Calculated properties

Task: estimate the hybrid DFT (HSE06) result for Y8ZnTe4Se3 (R-3m).
Answer: calculated E_g (with SOC) 0.00 eV

Q: What does DFT (r2SCAN) give for Y3RhAu (P-1)?
A: The calculated E_g (with SOC) is 0.00 eV.

Task: estimate the DFT (r2SCAN) result for Ag8 Au3 Pd1 (P2/m, #10).
Answer: calculated E_g (with SOC) 0.00 eV

Q: What does DFT (r2SCAN) give for Ag1 La1 Sn2 (Cmcm, #63)?
A: The calculated E_g (with SOC) is 0.00 eV.

Task: estimate the hybrid DFT (HSE06) result for As1 Te1 Ti1 (Immm, #71).
Answer: calculated E_g (with SOC) 0.00 eV

Task: estimate the DFT (r2SCAN) result for C1 Ga1 Ta1 V1 (P63mc, #186).
Answer: calculated E_g (with SOC) 0.00 eV

Q: What does DFT (r2SCAN) give for Hf8 Pd3 Rh1 (P4/mmm, #123)?
A: The calculated E_g (with SOC) is 0.00 eV.

Q: What does DFT (r2SCAN) give for Li2 Pa1 Pd5 (I4/mmm, #139)?
A: The calculated E_g (with SOC) is 0.00 eV.

Q: What does DFT (r2SCAN) give for Co1 Mg14 Sb1 (P-6m2, #187)?
A: The calculated E_g (with SOC) is 0.00 eV.

Q: What does DFT (r2SCAN) give for Pt6 Sn1 Ta1 (P4/mmm, #123)?
A: The calculated E_g (with SOC) is 0.00 eV.

Task: estimate the DFT (r2SCAN) result for Al1 Au2 Pd1 (Fmmm, #69).
Answer: calculated E_g (with SOC) 0.00 eV

Q: What does DFT (r2SCAN) give for Au1 Ba2 Pd2 (C2/m, #12)?
A: The calculated E_g (with SOC) is 0.00 eV.

Task: estimate the DFT (r2SCAN) result for Al3 Mn1 Pt4 Y2 (P-4m2, #115).
Answer: calculated E_g (with SOC) 0.00 eV

Q: What does DFT (r2SCAN) give for CsCl-type LaHg?
A: The calculated E_g (with SOC) is 0.00 eV.

Task: estimate the hybrid DFT (HSE06) result for As1 Cl12 Cs4 In1 (P4/mmm, #123).
Answer: calculated E_g (with SOC) 1.58 eV

Task: estimate the r²SCAN+rVV10 result for In1 Rb1 Te1 (Cmcm, #63).
Answer: calculated E_g (with SOC) 0.00 eV